## GaF3(01-12) at its fivefold site, ligand transfer F* + HCOOH → HCOO* + HF, which hands HCOO to a top Ga atom (originally bonded to 5 F), 2.01 nm² cell
transition-state theory on RPBE//r2SCAN+rVV10 results
remark: r2SCAN+rVV10 missed its lab check on barriers; a lower path may exist
log10 k_ads→TS (s⁻¹) at 150 °C, adsorbed state as reactant: -2.9
log10 k_ads→TS (s⁻¹) at 250 °C, adsorbed state as reactant: 0.0
log10 k_ads→TS (s⁻¹) at 350 °C, adsorbed state as reactant: 2.0

## non-crystalline In–Ga–Zn oxide with [In]:[Ga]:[Zn] = 1:4:1, Zn atom (bonded to 4 O; 2.59 Å from the defect) at interstitial H (charge -1; as H on metal; nearest metals Ga at 1.7 Å, Zn at 1.9 Å, Zn at 2.6 Å, Ga at 3.1 Å and Ga at 3.3 Å)
DFT (r2SCAN) results
remark: such values missed their lab check; a learned potential made the glass; usually not the lowest form at this charge
⁶⁷Zn quadrupole coupling C_Q (eQV_zz/h): 20.1 MHz
asymmetry parameter of the nuclear quadrupole interaction: 0.49

## a single Pt adatom at a close-packed step of V(110)
transition-state theory on r2SCAN+rVV10 with PBEsol's prefactor results
remark: this method missed its lab check on barriers
step-down hop rate per path at 25 °C: 2.2e-13 s⁻¹
step-down hop rate per path at 100 °C: 2.2e-08 s⁻¹
step-down hop rate per path at 250 °C: 0.010 s⁻¹
step-down hop rate per path at 400 °C: 15 s⁻¹

## amorphous SiO2 with 4.1 OH per nm², band of the O-H stretch of hydrogen-bonded OH bonded to Si (the higher in wavenumber of 2 such; one mode per cell) at the reacting site before the step O-H* + SiMe3(OEt) → O-SiMe2(OEt)* + CH4, 1.5 nm² cell
r2SCAN+rVV10 results
remark: such values missed their lab check in r2SCAN+rVV10; one small patch, and a learned potential made the glass
wave number (harmonic): 3604 cm⁻¹
harmonic wavenumber with deuterium substituted for hydrogen: 2624 cm⁻¹

## NH2 on PF3-precovered Mo(110) (3.6 PF3/nm²), A = 1.12 nm²
r2SCAN+rVV10//rev-vdW-DF2 results
remark: the same calculation in rev-vdW-DF2 missed its lab check on clean surfaces
formation energy relative to NH3(g) and H2(g): -1.37 eV
adsorption energy difference from the bare surface (positive if weaker): -0.07 eV

## dissociation of adsorbed Si3H8 into adsorbed SiH3SiH2SiH2 and H on the Cl-covered, Si-terminated TaSi2(10-12) surface (9.2 Cl nm⁻²), A = 1.53 nm²
harmonic transition-state theory on optB88-vdW//rev-vdW-DF2 results
remark: the same calculation in rev-vdW-DF2 missed its lab check on clean surfaces' barriers; the layer has a lower arrangement that the search missed; the surface itself rearranges; the layer rearranges into a higher form than its reference, and a lower one may exist; may include a further rebuilding of the surface; the layer is metastable; getting through the layer probably has a higher barrier
log10 of the reactive sticking coefficient at 300 °C, neglecting site blocking by the layer: -10.9

## diffusion of H toward the bulk at the Ni/Si-terminated NiSi(111) surface, b<a<c axes, the most weakly bound of 8 adsorbed H atoms per cell (10.4 atoms/nm²), the others staying on the surface, from the minimum-energy site in the 0–2.15 Å depth range to the minimum-energy site in the 2.15–4.3 Å depth range
r2SCAN+rVV10 on rescaled rev-vdW-DF2 geometries results
remark: not checked against measurements; not the effective barrier, as the route passes a lower minimum that would trap the atom
transition-state energy relative to the initial state, excluding zero-point energy: 0.86 eV

## tetragonal O4SiZr (I41/amd, no. 141), P-H pair (P(Si)–H(i)), charge -1, spin 1/2, about C1 symmetry, nucleus: O with 1 Si at 1.61 Å and 2 Zr at 2.19 to 2.20 Å, 2.2 Å from the atom with the most spin
DD-PBE0 on HSE06 geometries results
remark: this charge is never the stable one
¹⁷O A_iso: 5.67 MHz
anisotropic part b of the ¹⁷O hyperfine interaction (A∥ = a_iso + 2b): -1.92 MHz
Voronoi spin population of the atom: 0.041 electrons

## cubic Co (Fm-3m, no. 225), [010]-oriented step edge on the (100) face, non-reconstructed (401) vicinal slab, 1 ML step height, 6.9 Å terrace width
RPBE on rescaled PBEsol geometries results
remark: the same calculation in r2SCAN+rVV10 missed its lab check
formation energy per step-edge period: 367 meV
step energy per unit length: 103.4 meV/Å

## cubic Rh (Fm-3m, no. 225), W impurity on the (111) surface, tungsten coverage of one atom per 8.0 Å of step, on unreconstructed vicinal (332) with terraces of width 12.3 Å and close-packed B steps exposing triangular microfacets
DFT (PBEsol) results
remark: the same calculation in r2SCAN+rVV10 missed its lab check
energetic preference for the best step site over the best terrace site (positive for accumulation at steps): 0.56 eV
change in step energy per unit length on moving W from the terrace to the step: -71 meV/Å
log10 of the step-to-terrace site occupancy ratio (most stable site of each, dilute Boltzmann estimate at 25 °C): 9.5
log10 of the step-to-terrace site occupancy ratio (most stable site of each, dilute Boltzmann estimate at 200 °C): 6.0
log10 of the step-to-terrace site occupancy ratio (most stable site of each, dilute Boltzmann estimate at 400 °C): 4.2

## Ge, Mn interstitial defect, at the measured lattice, charge +1, spin 2, about C3v symmetry, nucleus: Ge with 4 Ge at 2.44 to 2.45 Å, 6.32 Å from the atom with the most spin, mean of 6 alike
hybrid DFT (HSE06) results
remark: the isotropic part lacks core polarization
principal HFCC A(⁷³Ge), smallest in magnitude: 1.33 MHz
⁷³Ge A-tensor principal component (second largest in magnitude): 1.43 MHz
germanium-73 hyperfine interaction along the principal axis of strongest coupling: 1.47 MHz

## (2×1) phase of H-capped Si(001), reaction GeH3SiH3(g) + H* → GeH3* + SiH4(g) (exchange with a surface group; the molecule's Ge atom gives one of its own H atoms to the leaving group, and takes the surface's) at a surface Si atom, simulation cell of area 2.36 nm²
transition-state theory on rev-vdW-DF2//r2SCAN+rVV10 results
remark: not checked against measurements
log10 surface reaction rate constant (s⁻¹, from the adsorbed state, 800 °C): 6.5
log10 surface reaction rate constant (s⁻¹, from the adsorbed state, 1000 °C): 7.5

## a free-standing (110) film of 8 cation layers cut from monoclinic (P21/c) Hf0.5Zr0.5O2, Hf and Zr in alternate planes, with 1 HF taken up on each face per 38 Å² cell
r2SCAN+rVV10 results
remark: not checked against measurements; sensitive to the arrangement of H
layer-averaged bond length for cation layer 7 (layer 1 at the face with the higher vacuum level): 2.139 Å
layer-averaged bond length for cation layer 8 (layer 1 at the face with the higher vacuum level): 2.080 Å

## tetragonal AlN2Ti (I41/amd, no. 141), Ta interstitial defect, alloy with an ordered atomic arrangement
DFT (r2SCAN) results
remark: not checked against measurements; it pushes an atom of Al off its site
solution energy of Ta relative to bulk Ta: 9.04 eV

## pristine Ta(110), C atom (in CO; bonded to O, and to 3 Ta of the surface) of reacted CO2 (split into CO (on Ta) and O (on Ta)), coverage 0.81 × 10¹⁴ cm⁻²
r2SCAN on r2SCAN+rVV10 geometries results
remark: other products may be lower
C Bader charge (ground state): -0.41 e
final-state Bader charge of C, including the core-hole charge: -0.79 e
ΔN_Bader of the adsorbate (core-hole state minus ground state, overestimates charge transfer): 0.99

## 4H-CSi (P63mc, no. 186), C-O pair (C(i)–O(i)), overall spin moment 1 μB when the defect charge is +1, 0 μB when it is 0
DFT (r2SCAN) results
remark: other motions may carry the capture; such barriers missed their lab check, and real ones can be far lower
activation barrier for capture of an electron at charge +1, Marcus model: 0.02 eV

## rutile GeO2 (P42/mnm, no. 136), As-N pair (As(Ge)–N(O)), charge +1, spin 1/2, about Cs symmetry, nucleus: Ge with 5 O at 1.86 to 1.88 Å and 1 N at 1.97 Å, 1.97 Å from the atom with the most spin
hybrid DFT (HSE06) results
remark: the isotropic part lacks core polarization
principal HFCC A(⁷³Ge), smallest in magnitude: 11.1 MHz
⁷³Ge A-tensor principal component (second largest in magnitude): 11.1 MHz
germanium-73 hyperfine interaction along the principal axis of strongest coupling: 12.3 MHz

## Pca2₁ Hf0.5Zr0.5O2 with 12.5% Al on cation sites, compensated by vacancies on 3.12% of O sites, (001) film, biaxial strain ε = 0%, one quasi-random cation arrangement in a Hf14Zr14Al4O62 cell
DFT (PBEsol) results
remark: not checked against measurements; a more distorted form of the stress-free polar phase is lower
calculated electronic band gap (counting any defect levels): 3.36 eV

## aqueous conversion of [Sc(C3H2O4)2(H2O)2]⁻ (octahedral, singlet, ligand bound by 4 carboxyl O) to [Sc(C3H2O4)2(H2O)3]⁻ (pentagonal bipyramidal, singlet, ligand bound by 4 carboxyl O), balanced by liquid water; ligand, in any protonation state: malonate
ωB97M-V/SMD//B3LYP-D4 with 12 explicit outer waters and a learned potential's vibrations results
remark: not checked against measurements; unsure by about 10 kJ/mol
Gibbs energy change under standard-state conditions at 25 °C: 4.0 kJ/mol

## the reaction Ir(C2H4)2Cp(g) + 9/8 NH3(g) → Ir(s) + 7/8 CpH(g) + 7/4 C2H4(g) + 9/8 HCN(g) + 3/2 H2(g)
ωB97M(2) with measured sublimation enthalpies results
remark: the same calculation in ωB97M-V missed its lab check
ΔH_r at 298 K: 2.70 eV

## reaction SiH3Cl* → SiH3* + Cl* on Si-terminated IrSi(011) (axes b < a < c) precovered with 4.4 PF3 per nm², A = 1.57 nm²
RPBE//rev-vdW-DF2 results
remark: only an estimate, as no saddle converged
transition-state energy referenced to the vapour-phase reactant: 1.71 eV

## N dangling bond plus added H (two Si back-bonds) near the Si3N4/Al0.25Ga0.75N polar-face interfaces, d = 5.3 Å into a-Si3N4 from the metal-polar (0001) Al0.25Ga0.75N interface (#1)
DFT (r2SCAN) results
remark: one site in one model; a lower structure may be missing; a form with H as a separate proton is probably lower; not checked against measurements
binding energy of H relative to a free H atom (positive if bound), charge state 0 before and after binding: 4.35 eV
binding energy relative to an isolated H atom (positive if bound) with the Fermi level at the valence band maximum of Al0.25Ga0.75N: 3.18 eV

## C (Fd-3m), Ir on C's site, net spin 0 μB at charge +1 and 1 μB at charge 0
hybrid DFT (HSE06) results
(0/+) level relative to the valence band maximum: 3.13 eV
(0/+) level's depth below the conduction band minimum: 2.17 eV

## SiF2I2 adsorbed on the Si-terminated HfSi(210) surface (b < c < a)
detailed balance with unit sticking on optB88-vdW//rev-vdW-DF2 results
remark: the same calculation in rev-vdW-DF2 missed its lab check on binding energies; an adsorbate has partly split
log10 of the desorption rate constant in s⁻¹ at 200 °C: -4.9
log10 of the desorption rate constant in s⁻¹ at 300 °C: -1.2
log10 of the desorption rate constant in s⁻¹ at 400 °C: 1.3